First-principles data

When orthorhombic Sr2MgP2 (space group No. 36) is calculated with r²SCAN+rVV10, the rms displacement along one axis at 298 K (Sr) is 0.100 Å, the rms displacement along one axis at 298 K (Mg) is 0.098 Å and the rms displacement along one axis at 298 K (P) is 0.093 Å.
We ran r2SCAN on Ca 2p in larnite (dicalcium silicate) (reference: calcium, in space group 225) and found that its binding energy from the valence band top is 344.47 eV, its binding energy shift is -1.73 eV, its initial state part of the shift is -4.58 eV and its screening part of the shift is 2.86 eV.
We ran r2SCAN on rhombohedral cesium hexafluorobismuthate (CsBiF6) (space group No. 148) and found that its strongest infrared line is 543 cm-1, its strongest infrared line's intensity is 446 km/mol, its total infrared intensity is 1040 km/mol and its highest polar longitudinal frequency is 578 cm-1.
When monoclinic LiAlP2S6 (space group No. 15) (temperature: 300 K) is calculated with r²SCAN+rVV10, the median speed (heat carriers along the worst direction) is 1.9 km/s and the median lifetime (heat carriers along the worst direction) is 24 ps.